Computed values

Formula & Space group & Functional & Modulus of rigidity (G) [GPa] & E [GPa] & ν & Volumetric mass density [g/cc] & Bulk modulus B [GPa] & AU & lab value \\
\hline
RhLaSr3O6 & R-3c, rhombohedral & DFT (r2SCAN) & 56.5 & 145 & 0.28 & 6.11 & 109 & 0.42 & - \\
HgK2GeSe4 & I-42m, tetragonal & r²SCAN+rVV10 & 14.4 & 36.7 & 0.27 & 5.12 & 26.4 & 0.69 & - \\
Li & Fm-3m & DFT (r2SCAN) & 4.8 & 12.7 & 0.34 & 0.55 & 13.0 & 3.6 & density = 0.5445 g/cm³ (ccp, 78 K); Li (Im-3m): bulk modulus = 11.5 GPa (compressibility); Li (bcc, Im-3m): Young's modulus = 11.47 GPa (83 K), Poisson's ratio = 0.36 (298 K); Li (phase not stated): shear modulus = 4.24 GPa (83 K) \\
ZrGaBa2Te5 & Cmc2_1, orthorhombic & r²SCAN+rVV10 & 17.0 & 43.7 & 0.28 & 5.79 & 33.1 & 0.96 & - \\
AlPd2Hf2 & P4/mbm, tetragonal & DFT (r2SCAN) & 54.4 & 146 & 0.34 & 10.9 & 154 & 0.37 & - \\
Sc3PdPt2Ga3 & P-62m & DFT (r2SCAN) & 46.6 & 125 & 0.34 & 9.04 & 125 & 1.3 & - \\
Rb2Sr2C3O9 & I2_13, cubic & DFT (r2SCAN) & 20.4 & 53.4 & 0.31 & 3.67 & 46.4 & 0.77 & - \\
SnGa2Pd2Sc & P-3m1, trigonal & DFT (r2SCAN) & 11.7 & 33.8 & 0.44 & 8.17 & 93.6 & 30 & - \\
CoMn4Hf5 & P4/mmm, tetragonal & DFT (r2SCAN) & 59.4 & 154 & 0.29 & 11.7 & 123 & 0.31 & - \\
WTiB2 & Amm2, orthorhombic & DFT (r2SCAN) & 240 & 565 & 0.18 & 10.3 & 294 & 0.07 & - \\
AuPdRh2Sc4 & R-3m, rhombohedral & DFT (r2SCAN) & 38.9 & 106 & 0.37 & 8.12 & 132 & 0.23 & - \\
Ca3Si4 & P63/m & DFT (r2SCAN) & 44.2 & 107 & 0.21 & 2.47 & 60.9 & 0.06 & - \\
Ta4GeSi & P4/mcc, tetragonal & DFT (r2SCAN) & 112 & 288 & 0.28 & 13.9 & 221 & 0.22 & - \\
Bi9Sb & Cm, monoclinic & r²SCAN+rVV10 & 16.6 & 42.9 & 0.29 & 9.47 & 31.7 & 2.3 & - \\
YbOBr & P4/nmm & r²SCAN+rVV10 & 29.1 & 71.1 & 0.22 & 7.65 & 29.7 & 3.5 & density = 7.504 g/cm³ \\
Y6As2Te3S & C2/m, monoclinic & r²SCAN+rVV10 & 47.6 & 118 & 0.24 & 5.84 & 76.6 & 1.1 & - \\